1. zinc-blende AlP, Re$_{\mathrm{Al}}$ center: HSE06 distance from the Re atom to its nearest neighbour, P (charge -1) 2.31 Å, displacement of the Re atom from the lattice site (charge -1) 0.09 Å